Simulation summary

We ran ωB97M-V//ωB97X-D3(BJ) on gaseous TMDSO (name: 1,1,3,3-tetramethyldisiloxane) and found that its energy change on structural relaxation of the cation after vertical ionization is -0.66 eV.
When Na on Sb's site in rhombohedral Sb2Te3 (R-3m) (in the growth that favours it most, with chemical potentials relative to the elements of -1.77 eV for Na and -0.28 eV for Sb) is calculated with r²SCAN+rVV10 with HSE06 band edges + a hydrogenic model with r²SCAN's band mass (remark: an unsure finite-size correction; not checked against measurements), the defect formation energy at the valence band maximum (q = 0) is 0.19 eV and the defect formation energy at the valence band maximum (q = -1) is 0.19 eV.
When an In atom (bonded to 5 O and 1 H; to 5 O without the defect; 2.03 Å from the defect) at interstitial H (charge -1; as H on metal; nearest metals Zn at 1.6 Å, In at 2.0 Å, In at 3.3 Å, Ga at 3.4 Å and In at 3.6 Å) in amorphous In-Ga-Zn-O (In:Ga:Zn = 2:2:1) is calculated with DFT-r2SCAN (remark: such values missed their lab check, which had only other elements; a learned potential made the glass; usually not the lowest form at this charge; includes a lasting rearrangement of the glass), the ¹¹⁵In NMR quadrupolar coupling parameter C_Q is -188 MHz and the quadrupolar asymmetry parameter ηQ is 0.54.
We ran DFT-r2SCAN on an O atom (bonded to 1 Ga and 2 Zn; 3.70 Å from the defect) at an O vacancy holding one H (charge +1; as H on metal; the missing O was bonded to 2 Ga and 1 Zn; nearest metals Ga at 1.7 Å, Zn at 1.9 Å, Ga at 2.1 Å, Ga at 2.9 Å and In at 3.5 Å) in amorphous In-Ga-Zn-O (In:Ga:Zn = 1:3:2) (remark: such values missed their lab check; a learned potential made the glass) and found that its nuclear quadrupole coupling constant C_Q of ¹⁷O is 4.42 MHz and its quadrupolar asymmetry parameter ηQ is 0.62.
When a Zn atom (bonded to 4 O at 1.92 to 2.12 Å) in amorphous In-Ga-Zn-O (In:Ga:Zn = 3:1:2) (sample 7, generated by quenching, no defect introduced) is calculated with DFT-r2SCAN (remark: such values missed their lab check; a learned potential made the glass), the ⁶⁷Zn NMR quadrupolar coupling parameter C_Q is -27.7 MHz and the quadrupolar asymmetry parameter ηQ is 0.16.
We ran CCSD(T)//ωB97X-D3(BJ) on the gas-phase dissociative electron attachment e⁻ + HNEt2 → CH3CH2NHCH2CH2⁻ + H (parent molecule: diethylamine) (remark: not checked against measurements) and found that its thermodynamic threshold energy at 0 K is 4.01 eV.
When the gas-phase dissociation Al(MeCp) → Al + MeCp is calculated with B2GP-PLYP-D3(BJ)//ωB97X-D3(BJ) (remark: not checked against measurements), the BDE at 0 K is 3.92 eV.
When substitutional Nb on the Ga site (NbGa) in IGZO (R3m, #160) is calculated with DFT-r2SCAN, the Bader charge of the Nb atom in charge state +2 is 2.81 e.